Simulation summary

Within r2SCAN, Mo at the symmetric tilt GB in hcp Ru with boundary plane (11-24) and tilt axis [1-100] (substitutional solute on the Ru site, 3.1 atoms nm⁻²) is found to have a d<sub>min</sub>(Mo-Ru) of 2.59 Å, a Bader charge q<sub>B</sub> of the Mo impurity of 0.84 e and a GB expansion along the plane normal, referenced to the clean GB of 0.01 Å.